Simulation summary

| compound | symmetry | functional | remark | result |
|---|---|---|---|---|
| Ca2PbS3 | P-3m1 | MS1 | - | hole effective mass (harmonic mean over directions) 0.459 mₑ |
| RbKScF5 | Pmmm | r2SCAN | doubtful | hole effective mass (harmonic mean over directions) 4.657 mₑ |
| Ba2AuAs | R3m | PBEsol | doubtful | hole effective mass (harmonic mean over directions) 1.470 mₑ |
| TiHf2O6 | P-31m | r2SCAN+rVV10 | - | hole effective mass (harmonic mean over directions) 0.807 mₑ |
| Na3Ba3P2Sb | P-62m | r2SCAN | - | hole effective mass (harmonic mean over directions) 0.363 mₑ |
| Ti4Pt4GeSi3 | I-42m | PBEsol | - | hole effective mass (harmonic mean over directions) 0.729 mₑ; Hill shear modulus 71.31 GPa; isotropic Young's modulus in the Voigt–Reuss–Hill (VRH) scheme 188.5 GPa; elastic stiffness constant C11 239.8 GPa; elastic stiffness constant C12 144.6 GPa |
| ordered SrCaMgAs1.5P0.5 | Cm | r2SCAN | - | hole effective mass (harmonic mean over directions) 0.385 mₑ; highest Γ-point phonon frequency of the simulation cell 305.8 cm-1; SrCaMgP2–SrCaMgAs2 mixing energy (Cmc21 endmembers as reference) 1.928 meV atom⁻¹ |
| GaInS2 | R3m | r2SCAN | - | hole effective mass (harmonic mean over directions) 0.447 mₑ; Hill shear modulus 13.22 GPa; isotropic Young's modulus in the Voigt–Reuss–Hill (VRH) scheme 33.27 GPa; elastic stiffness constant C11 83.03 GPa; elastic stiffness constant C12 35.13 GPa |
| TlIn2H3F6 | C2/m | r2SCAN | doubtful | hole effective mass (harmonic mean over directions) 2.299 mₑ |
| CaMg5N4 | C2 | r2SCAN | doubtful | hole effective mass (harmonic mean over directions) 0.533 mₑ |
| Cu4Si2S4TeSe | Cm | PBEsol+D3 | - | hole effective mass (harmonic mean over directions) 0.337 mₑ |
| BaSrPF | P4/nmm | r2SCAN+D4 | - | hole effective mass (harmonic mean over directions) 1.306 mₑ |
| YScInN3 | Imm2 | SCAN | doubtful | hole effective mass (harmonic mean over directions) 0.625 mₑ |
| Pb2P2Te5 | P-3m1 | BEEF-vdW | doubtful: the gap is so narrow that the bands may be inverted | hole effective mass (harmonic mean over directions) 0.176 mₑ |
| InGa3Al2N6 | Cm | r2SCAN | - | hole effective mass (harmonic mean over directions) 0.529 mₑ |
| ScAgS2 | P-421m | LDA | - | hole effective mass (harmonic mean over directions) 0.492 mₑ; Hill shear modulus 40.78 GPa; isotropic Young's modulus in the Voigt–Reuss–Hill (VRH) scheme 106.0 GPa; elastic stiffness constant C11 136.3 GPa; elastic stiffness constant C12 60.84 GPa |
| AgZn2InS4 | I-42m | WC | - | hole effective mass (harmonic mean over directions) 0.328 mₑ |
| PbTiTeO6 | P312 | MGGAC | - | hole effective mass (harmonic mean over directions) 0.660 mₑ |
| Cu3TaS3Te | R3m | r2SCAN | - | hole effective mass (harmonic mean over directions) 0.626 mₑ |
| SrCaZnTe3 | Cmcm | HSE06 | - | hole effective mass (harmonic mean over directions) 0.437 mₑ; highest Γ-point phonon frequency of the simulation cell 201.0 cm-1 |
| Na2LiAgAu2C6 | C2 | HSE06 | - | hole effective mass (harmonic mean over directions) 1.057 mₑ; Hill shear modulus 17.02 GPa; isotropic Young's modulus in the Voigt–Reuss–Hill (VRH) scheme 44.22 GPa; highest Γ-point phonon frequency of the simulation cell 2064 cm-1; Na2LiAg3C6–Na2LiAu3C6 mixing energy (R32 endmembers as reference) -1.701 meV atom⁻¹; Poisson's ratio (Voigt–Reuss–Hill average) 0.299 |
| Sr3SnSe4 | Pm-3m | LDA | - | hole effective mass (harmonic mean over directions) 0.045 mₑ; Hill shear modulus 28.89 GPa; isotropic Young's modulus in the Voigt–Reuss–Hill (VRH) scheme 72.98 GPa; highest Γ-point phonon frequency of the simulation cell 165.8 cm-1; Poisson's ratio (Voigt–Reuss–Hill average) 0.263; speed of sound (longitudinal, polycrystalline) 4.188 km s⁻¹ |
| PbCd5Se6 | R3 | r2SCAN | - | hole effective mass (harmonic mean over directions) 1.049 mₑ |
| Ba4Sr2Te3S3 | Cm | LDA | - | hole effective mass (harmonic mean over directions) 0.413 mₑ |
| Pb4SnS3TeSe | Imm2 | HSE06 | - | hole effective mass (harmonic mean over directions) 0.138 mₑ |
| Sr4Li3AgAs4 | Imm2 | r2SCAN | - | hole effective mass (harmonic mean over directions) 0.266 mₑ; Hill shear modulus 35.79 GPa; isotropic Young's modulus in the Voigt–Reuss–Hill (VRH) scheme 85.26 GPa; highest Γ-point phonon frequency of the simulation cell 412.7 cm-1; Poisson's ratio (Voigt–Reuss–Hill average) 0.191; speed of sound (longitudinal, polycrystalline) 4.573 km s⁻¹ |
| MgCd2S2Se | I-4m2 | WC | - | hole effective mass (harmonic mean over directions) 0.374 mₑ |
| Sr2AgP | R-3m | r2SCAN | doubtful | hole effective mass (harmonic mean over directions) 2.925 mₑ |
| Na2HgSiS3Se | Cm | r2SCAN+D3(BJ)-ATM | doubtful | hole effective mass (harmonic mean over directions) 1.107 mₑ |
| ordered Rb0.25K0.75NaS | I4mm | r2SCAN | doubtful | hole effective mass (harmonic mean over directions) 1.567 mₑ |
| MgCdZnS3 | R3m | PBEsol | - | hole effective mass (harmonic mean over directions) 0.471 mₑ; Hill shear modulus 20.44 GPa; isotropic Young's modulus in the Voigt–Reuss–Hill (VRH) scheme 55.40 GPa; elastic stiffness constant C11 91.29 GPa; elastic stiffness constant C12 50.27 GPa |
| ordered Ba0.5Ca1.5BeN2 | Amm2 | r2SCAN | - | hole effective mass (harmonic mean over directions) 0.672 mₑ; highest Γ-point phonon frequency of the simulation cell 1252 cm-1; Ba2BeN2–Ca2BeN2 mixing energy (I4/mmm endmembers as reference) 99.56 meV atom⁻¹ |